Calculated properties

## monoclinic ZrO2, magnesium–vacancy complex (Mg_Zr–V_O), charge +1, spin 1/2, on the O site with 3 Zr at a mean 2.09 Å, about C1 symmetry, nucleus: O with 1 Mg at 2.19 Å and 2 Zr at 2.21 to 2.31 Å, with the most spin
r²SCAN on HSE06 geometries results
remark: this charge is never the stable one
¹⁷O CQ: -13.0 MHz
Voronoi atomic spin population ρ: 0.768 electrons

## gas-phase conversion of SiH2INH2 to SiH2(NH2)2 via protonolysis by NH3 with release of HI
ωB97M-V//ωB97X-D3(BJ) results
Eckart tunnelling factor κ at 100 °C for the highest TS: 1
Eckart tunnelling factor κ at 200 °C for the highest TS: 1
Eckart tunnelling factor κ at 300 °C for the highest TS: 1
Eckart tunnelling factor κ at 400 °C for the highest TS: 1

## NH2NH adsorbed on Ir(211) precovered with 1.6 (EtCp) per nm², 1.82 nm² cell
rev-vdW-DF2 results
closest N(ads)–Ir(surf) contact: 2.00 Å
N-H bond length of the adsorbed species: 1.03 Å
N–N bond length in the adsorbate: 1.45 Å

## F-terminated Ge(111) with one F per top-layer Ge atom, etch step (*Ge)2GeF2 + Cl2(g) → (*Ge)GeClF2 + *GeCl (Cl2 breaking the Ge-Ge back bond; once the site has reacted with 1 F2), surface area of 1.25 nm² per cell
transition-state theory on r²SCAN+rVV10 results
remark: this method missed its lab check on barriers; a lower path may exist; an adsorbed atom starts beneath the surface
log10 of the rate of passing over the activation barrier in s⁻¹ per available site, gas reactant at 1 Torr, 25 °C: -5.2
log10 of the rate of passing over the activation barrier in s⁻¹ per available site, gas reactant at 1 Torr, 250 °C: -1.9
log10 of the rate of passing over the activation barrier in s⁻¹ per available site, gas reactant at 1 Torr, 600 °C: 0.0
log10 k_ads→TS (s⁻¹) at 25 °C, adsorbed state as reactant: 1.0
log10 k_ads→TS (s⁻¹) at 250 °C, adsorbed state as reactant: 5.8
log10 k_ads→TS (s⁻¹) at 600 °C, adsorbed state as reactant: 8.3

## wurtzite GaN (space group #186), phosphorus–nitrogen complex (P_N–N_i), charge 0, spin 1/2, about Cs symmetry, nucleus: Ga with 3 N at 1.92 to 1.97 Å and 1 P at 2.18 Å, 2.18 Å from the atom with the most spin
DFT-HSE06 results
remark: the isotropic part lacks core polarization
isotropic hf interaction constant a of ⁶⁹Ga: -62.4 MHz
anisotropic part (A∥ − a_iso)/2 of the ⁶⁹Ga hyperfine interaction: -4.73 MHz

## gaseous Ir(hfac)(cod), name: (1,5-cyclooctadiene)(hexafluoroacetylacetonato)iridium
binary-encounter-Bethe (BEB) theory on G0W0 levels//ωB97X-D3(BJ) results
remark: not checked against measurements
total ionization cross section at an incident electron energy of 8 eV: 0.0696 Å²
total ionization cross section at an incident electron energy of 10 eV: 0.981 Å²
total ionization cross section at an incident electron energy of 12 eV: 2.85 Å²
total ionization cross section at an incident electron energy of 15 eV: 6.78 Å²
total ionization cross section at an incident electron energy of 20 eV: 15.3 Å²
total ionization cross section at an incident electron energy of 30 eV: 29.4 Å²

## the aqueous cleavage of the Si-N bond of SiF3-NHSiH3 (a cluster model of silicon nitride) by HF2⁻, 1 further explicit water, etchant at 1 mol/L, associative path
PBE0-D3(BJ)/SMD//B3LYP-D4 results
remark: this method missed its lab check; the change with temperature is unreliable; with so few waters the barrier may be far off; ωB97M-V's Si-N barriers are far below those from measured etch rates
log10(k_Eyring/s⁻¹) per bond at 80 °C with 1 mol/L etchant: 7.9

## attack of OH⁻ on SiH(CH3)2-OSiH3 (a cluster representing a silylated oxide or low-κ dielectric film) that breaks the Si–O bond in water, 3 additional explicit water molecules, 1 M etchant, associative mechanism
PBE0-D3(BJ)/SMD//B3LYP-D4 results
remark: this method missed its lab check; the change with temperature is unreliable
log10(k_Eyring/s⁻¹) per bond at 80 °C with 1 mol/L etchant: 2.4

## HCHO* → HCO* + H* on EtCp-precovered Mo(110) (2.3 EtCp/nm²), in-plane cell area 1.75 nm²
rev-vdW-DF2 results
remark: this method missed its lab check on clean surfaces' barriers; any barrier to entering the layer is left out
transition-state energy referenced to the vapor-phase reactant: -1.67 eV

## H-doped InGaZnO4 (R3m, 1% of O sites, 4.9×10²⁰ cm⁻³), Ga/Zn layer-ordered crystal, charge-neutral dopants repeated periodically, Ga_1Zn_3-coordinated site, cell at the pristine-host r2SCAN lattice, spin-orbit omitted
LAK on r²SCAN geometries results
remark: not checked against measurements
number of free electrons donated by each dopant atom: 1

## Ru(CO)5* → Ru(CO)4* + CO* on Ru(0001) precovered with 10.1 H atoms/nm², in-plane cell area 1.59 nm²
r²SCAN+rVV10//rev-vdW-DF2 results
remark: the same calculation in rev-vdW-DF2 missed its lab check on clean surfaces' barriers; a ligand is bound by another atom than usual; an adsorbed state may be short-lived; it may split as it lands; the search may have missed a lower arrangement of the layer
Ea from the adsorbed reactant: 0.46 eV

## amorphous ternary oxide containing indium and gallium in a mole ratio of 1 to 5, O atom (bonded to 3 Ga; 2.79 Å from the defect) at an O vacancy holding two H (charge +2; as one H on metal and a hydroxyl; the missing O was bonded to 3 Ga; nearest metals Ga at 1.9 Å, Ga at 2.2 Å, Ga at 2.3 Å, In at 3.5 Å and Ga at 3.7 Å)
DFT-r2SCAN results
remark: such values missed their lab check; a learned potential made the glass
C_Q(¹⁷O): 4.75 MHz
EFG asymmetry parameter η: 0.69

## wurtzite AlN, hafnium–oxygen complex (Hf_Al–O_N), charge -1, Cs symmetry, atom: the defect's O, with 3 Al and 1 Hf as neighbours
RPBE at r²SCAN's lattice results
highest single-atom vibrational wavenumber with all other atoms frozen: 692 cm^-1

## bare Co(0001), N atom (bonded to H, C and N) of intact adsorbed 1,2,4-triazole, coverage 1.19 per nm²
r²SCAN+rVV10 results
bond distance R(N–H): 1.02 Å
bond distance R(N–C): 1.34 Å
bond length d(N-N): 1.35 Å
height above the topmost non-hydrogen atom of the adsorbate-free surface: 2.9 Å

## Y,Cl-codoped t-Hf0.5Zr0.5O2 (P42/nmc) with 6.25% Y on the cation sublattice and 3.12% Cl on the anion sublattice, σ = 0, single SQS configuration, Hf15Zr15Y2O62Cl2
DFT-r2SCAN results
remark: the same calculation in r2SCAN+rVV10 missed its lab check; the tetragonal cell is distorted, and is tetragonal only on average
orientationally averaged static dielectric constant, clamped cell: 47.6
minimum principal value of the static relative permittivity tensor at fixed strain: 19.8
intermediate principal component of the static permittivity tensor (clamped): 55.0
largest principal static relative permittivity ε^S: 68.1

## non-crystalline Zn2SiO4, reaction Si-O + H2 → Si-H + H-O of one molecule with one Si-O bond, attack on Si with 4 O ligands, at one bond of length 1.62 Å selected for a low TS, leaving O attached to 1 Si and 2 Zn at 120° and 141° relative to the bond
PBE0-D3(BJ) on r²SCAN+rVV10 geometries results
remark: not checked against measurements; a learned potential made the glass; the search is unsure in glasses with a metal
relative energy ΔE of the reactant complex (free gas + empty glass = 0): 0.38 eV

## (101) face of alpha-cristobalite SiO2 carrying 4.9 hydroxyls per square nanometre as single silanols, adsorbed product of the step O-SiH2I* + O3 → O-SiHI(OOOH)* (earlier: SiH2I2 binds at O-H and loses I as HI), coverage = 0.61/nm2
r²SCAN on r²SCAN+rVV10 geometries results
remark: the product may have lower forms
vacuum level (VL) shift due to the adsorbate, referenced to the adsorbate-free surface: 0.07 eV

## amorphous ternary oxide containing gallium and zinc in a mole ratio of 1 to 1, O atom (bonded to 1 Ga and 3 Zn; 3.08 Å from the defect) at an O vacancy with one H 2.5 Å away (charge -1; as H on metal; the missing O was bonded to 1 Ga and 2 Zn; the metals nearest to the vacant site are Ga at 1.6 Å, Zn at 1.7 Å, Zn at 2.2 Å, Ga at 2.9 Å and Ga at 3.3 Å)
HSE06 on r²SCAN geometries results
remark: such values missed their lab check; a learned potential made the glass; metals trap two of the electrons
C_Q(¹⁷O): 1.95 MHz

## t-phase Hf0.25Zr0.75O2 (P42/nmc) with 6.25% Al (cation-site basis) and 1.56% compensating O vacancies (O-site basis), σ = 0, single SQS configuration, Zr23Hf7Al2O63
DFT-PBEsol results
remark: not checked against measurements
smallest pseudocubic lattice constant: 5.048 Å
intermediate pseudocubic lattice constant: 5.048 Å
largest of the three pseudocubic cell lengths: 5.169 Å

## amorphous InGaZnO4 (cooled at 3 K/ps), In atom (with a share of the trapped electrons; neighbours O at 2.14, 2.20, 2.21, 2.24 and 2.65 Å; nearest metal In at 2.67 Å; 5.9 Å from the defect) at interstitial H (charge -1; as a hydroxyl; nearest metals Ga at 2.4 Å, Zn at 2.4 Å, In at 2.5 Å, In at 2.8 Å and Ga at 3.3 Å)
r²SCAN ΔSCF results
remark: not checked against measurements; a learned potential made the glass; it may ionize in a larger cell; metals trap two of the electrons, and in HSE06 such forms are almost never as stable as charge +1; includes a lasting rearrangement of the glass; without the cell's charged background, about 0.2 eV higher per unit of positive charge
In 3d XPS binding energy shift vs. the mean over In atoms in the defect-free film: -0.71 eV

## aminated monoclinic HfO2(001) slab with 3.8 NH2 and 3.8 OH per nm², both in bridge sites, O atom (in CO2; bonded to C, and to 2 Hf of the surface) of reacted CO2 (turned into CH2NO2 (with NH2 from the slab, on Hf)), coverage = 0.95/nm2
PBEsol ΔSCF on r²SCAN+rVV10 geometries results
remark: not checked against measurements; the surface is metastable, as it has a lower form; other products may be lower
chemical shift ΔEb of the oxygen 1s binding energy relative to oxygen bonded to carbon in CO2 vapour: -4.56 eV

## pristine Ti(0001), ordered monolayer of the amine C12H27N (R-NH2 → RNH2*, R = dodecyl), coverage 4.49 molecules nm⁻², 1 per surface cell
rev-vdW-DF2 results
remark: this kind of calculation missed its lab check; r2SCAN+rVV10's magnetism here may be an artefact; without spin, though the layer may be magnetic
height of the monolayer's topmost atom above that of the uncoated surface, excluding hydrogen atoms: 15.0 Å

## β-Si3N4(10-10) functionalized with NH2 at 4.5/nm² and NH at 4.5/nm², loss peak (mostly the scissor of NH2 bonded to Si) in the infrared difference spectrum (after less before, reacting groups only, field normal to the surface, 20 cm-1 line width) of the step N-H* + SiMe3(NMe2) → N-SiMe3* + HNMe2, in-plane cell area of 1.3 nm²
r²SCAN+rVV10 results
remark: not checked against measurements; the product may have lower forms
lost infrared intensity, normalised to one cell and quoted for a single line of matching height: 38 km/mol

## the second intermediate in the aqueous cleavage of the Si-C bond of Si(OH)F2-CH2SiH3 (a cluster model of SiC or SiCO) by two HF, 3 further explicit waters, etchant at 1 mol/L, its parts already together, associative path; at this point: adduct
ωB97M-V/SMD//B3LYP-D4 results
bond order (Wiberg) of the Si–C linkage to the departing fragment: 0.71
IAO charge on the central Si atom: 1.89 e
charge of the departing C atom in the intrinsic atomic orbital basis: -1.12 e